Crystal, Space group, Functional, Result
Bi2Ni3, P-3m1, r2SCAN+rVV10, ε_2^inter(0.5 eV) 76; ε_2^inter(0.75 eV) 42; ε_2^inter(1 eV) 36; ε_2^inter(1.25 eV) 25; ε_2^inter(1.5 eV) 19; ε_2^inter(2 eV) 15
GaPdDy, Pnma, r²SCAN, ε_2^inter(3 eV) 9.1; ε_2^inter(5 eV) 8.3
Zn2SrN2, P-3m1, r²SCAN, bulk modulus K 122 GPa
RhRuLaP2, I-4m2, r²SCAN, g(E_F) 0.35 per eV per atom
N3H12Ga2P3O12, C2/c, r²SCAN, NN N–H separation 1.02 Å; NN P–O separation 1.52 Å; NN Ga–O separation 1.84 Å
Sc2C, P63/mmc, r²SCAN, ρλ figure of merit along the worst transport axis 67.2 ×10⁻¹⁶ Ω m²; spin polarization P of the electric current 11 %
Sr2V2O7, Cmc21, r²SCAN, effective hole mass parallel to a 0.97 m0; hole effective mass along the c axis 25 m0
Ni6Be5B, Cmmm, r²SCAN, average Ni Bader charge -1.26 e; average Be Bader charge 1.57 e; average B Bader charge -0.29 e